Calculated properties

Calculations on monoclinic Fe2Co2Al7(010) (C2/m) (t_film = 3.7 Å) with PET-OMat-S (machine-learned potential) yield a surface energy of 2.04 J/m². Calculations on orthorhombic Bi2OSF2(110) (Pmc21) (t_film = 6.9 Å) with HSE06 (remark: doubtful: it includes the strain energy of another functional's geometry) yield a surface energy of 0.24 J/m². Calculations on trigonal Cs2PbF6(10-10) (P-3m1) (t_film = 11.1 Å) with PBEsol yield a surface energy of 0.15 J/m². With PBEsol, we obtain for hexagonal Au3Cu3Ga(0001) (P63/m) (t_film = 9.0 Å) a surface energy of 1.07 J/m². Calculations on the (010) surface of PbCd2ZnSe4 (Cm) (6.4 Å film) with LDA (remark: doubtful: it includes the strain energy of another functional's geometry) yield a surface energy of 0.32 J/m². With LDA, we obtain for the (100) surface of NaAlSi (P4/nmm) (10.3 Å film) a surface energy of 0.77 J/m². Calculations on orthorhombic SrLa7(100) (Immm) (t_film = 7.4 Å) with PBEsol yield a surface energy of 0.82 J/m². With HISS, we obtain for the (100) surface of NbCuAl (I4mm) (5.7 Å film) (remark: doubtful: it includes the strain energy of another functional's geometry) a surface energy of 2.32 J/m².